Simulation summary

H-transfer step from adsorbed CH3CH(CH3)C(CH3)CH3 to the Ru(10-11) surface, CH3CH(CH3)C(CH3)CH3* → CH3C(CH3)C(CH3)CH3* + H*; rev-vdW-DF2; length of the breaking C-H bond in the transition state: 1.45 angstrom; magnitude of the TS imaginary frequency with the slab atoms held fixed: 412 cm-1; q_Bader(ads) at the TS: -0.14 e
reaction Rh(acac)(CO)2* → Rh(CH3C(O)CHC(CH2)O)(CO)2* + H* on Rh(211), acac: acetylacetonate; rev-vdW-DF2; length of the breaking C-H bond in the transition state: 1.47 angstrom; magnitude of the TS imaginary frequency with the slab atoms held fixed: 871 cm-1; q_Bader(ads) at the TS: -0.74 e; ZPVE correction to the forward barrier height: -0.15 eV